## Mg2Hg4Se4TeS (space group No. 8)
PBEsol results
mean distance from the Hg site to its 4 nearest neighbours: 2.668 Å

## IrHgS4 (space group No. 10)
r2SCAN results
mean distance from the Hg site to its 4 nearest neighbours: 2.566 Å

## ordered BaHg2Si1.5Ge0.5O7 (space group No. 6)
r2SCAN results
mean distance from the Hg site to its 4 nearest neighbours: 2.270 Å

## Hg3Zn4Te7 (space group No. 8)
HSE06 results
mean distance from the Hg site to its 4 nearest neighbours: 2.826 Å

## ordered Hg0.25Cd0.75Se0.25Te0.75 (space group No. 8)
HSE06 results
mean distance from the Hg site to its 4 nearest neighbours: 2.800 Å

## HgCd5Se3Te3 (space group No. 6)
HSE06 results
mean distance from the Hg site to its 4 nearest neighbours: 2.752 Å

## ordered SrMg0.5Hg1.5 (space group No. 8)
r2SCAN results
mean distance from the Hg site to its 4 nearest neighbours: 3.007 Å

## BaHgIn (space group No. 12)
r2SCAN results
mean distance from the Hg site to its 4 nearest neighbours: 3.111 Å

## ordered Hg0.5Zn0.5Se0.75Te0.25 (space group No. 5)
PBEsol results
mean distance from the Hg site to its 4 nearest neighbours: 2.699 Å

## Be2HgSe3 (space group No. 9)
HSE06 results
mean distance from the Hg site to its 4 nearest neighbours: 2.635 Å